{"compound": "ordered Rb0.5K0.5Fe2S3", "space_group": "Amm2, no. 38", "method": "r2SCAN meta-GGA", "EFG Vzz (Rb) [×10²¹ V/m²]": 0.89, "asymmetry parameter η of the Rb EFG tensor": 0.13, "unsigned quadrupole coupling constant (QCC) of Rb [MHz]": 2.86, "highest NQR transition frequency for Rb [MHz]": 1.43, "EFG Vzz (K) [×10²¹ V/m²]": 0.40, "asymmetry parameter η of the K EFG tensor": 0.07}